interstitial H in non-crystalline Ga-Zn oxide of metal ratio Ga:Zn = 2:1 (Fermi level at the conduction band edge, relative to ½H2) was studied in HSE06 hybrid DFT (remark: a learned potential made the glass; the activation energy is too high, to judge by measurements), where its standard deviation among samples of the sum E_f(most stable site) + long-range E_m, charge +1 equals 0.17 eV.

an O vacancy in amorphous InGaZnO4 of low density (5.53 g/cm³) (Fermi level at the conduction band minimum, against ½O2) was studied in HISS (remark: a learned potential made the glass; not checked against measurements), where its standard deviation among samples of the sum E_f(most stable site) + long-range E_m, charge +2 equals 0.07 eV.